{"formula": "interstitial H near the interface of SiO2 on relaxed Si0.25Ge0.75(001)", "case": "0.4-Å depth in Si₀.₂₅Ge₀.₇₅ relative to interface 1, 2 Si first neighbours at q = +1 versus 1 at q = -1", "xc": "TASK", "remark": "one site in one model; a metastable level in HSE06; its rebonding leaves an atom further out short of a bond; the same calculation in HSE06 missed its lab check", "transition level above valence band of Si0.25Ge0.75 (0/-1) [eV]": 0.04}